TPSS run on ZrPdPtSi₂ (I4̄m2, no. 119) finished: R(589 nm) = 51.38 %, real part of the complex refractive index at 589 nm = 2.940, imaginary part of the refractive index at 589 nm = 2.944, real part of the complex refractive index at 193 nm = 1.820, imaginary part of the refractive index at 193 nm = 2.109
DFT-LDA run on Zr₂Nb₂AlGa (P4mm, no. 99), 1 + 1 superlattice finished: R(589 nm) = 50.22 %, real part of the complex refractive index at 589 nm = 3.419, imaginary part of the refractive index at 589 nm = 2.819, real part of the complex refractive index at 193 nm = 1.717, imaginary part of the refractive index at 193 nm = 1.823
DFT (PBEsol) run on Pt2Mg3Ag3 (R-3m), 1 + 1 superlattice finished: R(589 nm) = 60.35 %, real part of the complex refractive index at 589 nm = 2.157, imaginary part of the refractive index at 589 nm = 3.434, imaginary part of the refractive index at 193 nm = 1.481
r2SCAN-L run on CdHgSn₂Se₂ (Pmma, no. 51), 2 + 2 superlattice finished: R(589 nm) = 53.19 %, imaginary part of the refractive index at 589 nm = 3.016, real part of the complex refractive index at 193 nm = 0.830, imaginary part of the refractive index at 193 nm = 1.528